Simulation summary

| Formula | Space group | Case | Theory | Remark | Result | experiment |
|---|---|---|---|---|---|---|
| CeOS | F-43m | - | DFT (LDA) | - | m_h* (harmonic average over directions) 1.159 m_e | - |
| LiAuCl2 | R-3m | at the lattice parameters of LiAgCl2 | DFT-r2SCAN | - | m_h* (harmonic average over directions) 0.964 m_e | - |
| MoSeTe | P-6m2 | - | DFT-PBEsol | doubtful | m_h* (harmonic average over directions) 0.925 m_e | - |
| Lu2GaAlO6 | P-6m2 | - | revTPSS | - | m_h* (harmonic average over directions) 1.136 m_e | - |
| rutile-type calcium dichloride | - | at 6 GPa | WC | - | m_h* (harmonic average over directions) 1.818 m_e | - |
| BaCaMoWO8 | I-4 | - | DFT-r2SCAN | doubtful | m_h* (harmonic average over directions) 2.622 m_e | - |
| AlBAs2 | I2_12_12_1 | -3% strain along the [001] axis, no transverse cell relaxation | DFT-PBEsol | - | m_h* (harmonic average over directions) 0.262 m_e; E_strain 7.094 meV atom⁻¹; σ_uniaxial (tensile > 0) -4.234 GPa | - |
| In5AlP6 | P-4m2 | - | DFT (LDA) | doubtful: the result may owe much to the strain of another method's geometry | m_h* (harmonic average over directions) 0.148 m_e | - |
| HfRu2TiO8 | P4mm | - | WC | doubtful | m_h* (harmonic average over directions) 2.558 m_e | - |
| YInF6 | P4/mmm | (110) in-plane biaxial strain of -0.75% | DFT-PBEsol | doubtful | m_h* (harmonic average over directions) 3.468 m_e | - |
| Zn3InScO6 | R3m | - | DFT-PBEsol | - | m_h* (harmonic average over directions) 1.085 m_e | - |
| GeBiSbS4 | Cm | - | rev-vdW-DF2 | doubtful: the gap is so narrow that the bands may be inverted | m_h* (harmonic average over directions) 0.577 m_e | - |
| InScAl2S6 | Cm | - | DFT (LDA) | - | m_h* (harmonic average over directions) 1.445 m_e | - |
| tetragonal K2SnCl6 | P4/mnc | -3% uniaxial strain along [001] | DFT-PBE | doubtful | m_h* (harmonic average over directions) 1.743 m_e | - |
| cubic cadmium thioindate | - | - | optB88-vdW | - | m_h* (harmonic average over directions) 1.022 m_e | hole mass 0.3 m_e |
| indium sesquioxide | C2/m | - | rev-vdW-DF2 | doubtful | m_h* (harmonic average over directions) 3.517 m_e | - |